{"compound": "Pt8SbP2", "space_group": "C2/m", "method": "DFT-PBEsol", "DOS within ~0.4 eV of E_F [states/eV per atom]": 0.420}
{"compound": "monoclinic MnFe₃B₄", "space_group": "#8", "method": "HISS", "DOS within ~0.4 eV of E_F [states/eV per atom]": 0.227, "near-E_F spin polarization [%]": -12.48, "highest spin moment of any atom [μ_B]": 3.163}
{"compound": "orthorhombic Cr₂O", "space_group": "#60", "system": "constrained to the Cr₂N lattice", "method": "DFT-PBEsol", "DOS within ~0.4 eV of E_F [states/eV per atom]": 1.105, "Hill shear modulus [GPa]": 84.47, "Young's modulus (Voigt–Reuss–Hill average) [GPa]": 232.0, "Voigt-Reuss-Hill Poisson ratio ν_VRH": 0.373, "longitudinal acoustic velocity (polycrystalline average) [km/s]": 7.651, "transverse elastic wave velocity in the polycrystal [km/s]": 3.439}
{"compound": "orthorhombic CaMgW₄O₁₀", "space_group": "#38", "system": "constrained to the CaMgV₄O₁₀ lattice", "method": "hybrid DFT (HSE06)", "DOS within ~0.4 eV of E_F [states/eV per atom]": 0.130}
{"compound": "monoclinic Sr₂Ge₃Se₈", "space_group": "#12", "system": "at a pressure of 1 GPa", "method": "DFT (LDA)", "DOS within ~0.4 eV of E_F [states/eV per atom]": 0.339}
{"compound": "trigonal ordered SnS₀.₅Se₁.₂₅Te₀.₂₅", "space_group": "#156", "method": "rev-vdW-DF2", "DOS within ~0.4 eV of E_F [states/eV per atom]": 0.208}
{"compound": "hexagonal U₂Co₃Si", "space_group": "#194", "method": "DFT (LDA)", "DOS within ~0.4 eV of E_F [states/eV per atom]": 1.592, "highest spin moment of any atom [μ_B]": 0.000}
{"compound": "Sn5Cd2Se3Te4", "space_group": "Imm2", "method": "DFT-PBEsol", "DOS within ~0.4 eV of E_F [states/eV per atom]": 0.193}
{"compound": "hexagonal YSiGe", "space_group": "#191", "method": "AM05", "DOS within ~0.4 eV of E_F [states/eV per atom]": 0.533}
{"compound": "orthorhombic HfZr₂Pt₂NiAl₃", "space_group": "#38", "method": "DFT-PBEsol", "DOS within ~0.4 eV of E_F [states/eV per atom]": 0.423}
{"compound": "orthorhombic Bi₂SbS₄", "space_group": "#74", "method": "DFT (r2SCAN)", "DOS within ~0.4 eV of E_F [states/eV per atom]": 0.320}
{"compound": "hexagonal Sc₂Co₃Ir₃B₄", "space_group": "#191", "method": "DFT-PBEsol", "DOS within ~0.4 eV of E_F [states/eV per atom]": 0.547, "highest spin moment of any atom [μ_B]": 0.000}
{"compound": "tetragonal La₂RhIn₈", "space_group": "#123", "method": "WC", "DOS within ~0.4 eV of E_F [states/eV per atom]": 0.439}
{"compound": "orthorhombic NbTa₅Mo₆", "space_group": "#71", "system": "strained +5.4% in shear between [001] and [010]", "method": "DFT (r2SCAN)", "DOS within ~0.4 eV of E_F [states/eV per atom]": 0.711, "strain energy [meV per atom]": 9.135, "shear stress [GPa]": 3.447}
{"compound": "Si6CSn4Ge", "space_group": "P1", "method": "DFT (LDA)", "DOS within ~0.4 eV of E_F [states/eV per atom]": 0.083}
{"compound": "monoclinic La₈P₄Se₂S", "space_group": "#12", "system": "ε_[010] = -1.6%, uniaxial", "method": "DFT (r2SCAN)", "DOS within ~0.4 eV of E_F [states/eV per atom]": 0.543, "strain energy [meV per atom]": 3.588, "longitudinal stress in uniaxial tension (+) or compression (−) [GPa]": -2.526}